ordered W0.5Mo0.5N [Pnnm] ((001) biaxial strain, ε = -0.8%) was studied in DFT (PBE), where its density of states within about 0.2 eV of the Fermi level equals 0.426 states/eV per atom and its mean in-plane stress, positive in tension equals -5.836 GPa.